Simulation summary

Crystal  Symmetry  System  Theory  Remark  Result
monoclinic ZnHg3Te4  Pm  -1.2% [100] uniaxial strain  PBE0-1/3  -  computed smallest direct gap 1.582 eV
monoclinic Rb4H2O2BrCl  Pm  -  DFT-PBEsol  doubtful  hole eff. mass (directional harmonic avg.) 9.286 m_0
rhombohedral Zr2CO  R-3m  6 GPa  r²SCAN+rVV10  -  bulk resistivity × MFP, basal plane 9.000 10⁻¹⁶ Ω m²; (ρλ)_c 25.67 10⁻¹⁶ Ω m²
tetragonal GaTi4Si  I422  -  HSEsol+SOC  -  mean density of states in a window of roughly ±0.2 eV centred on E_F 0.461 states/eV per atom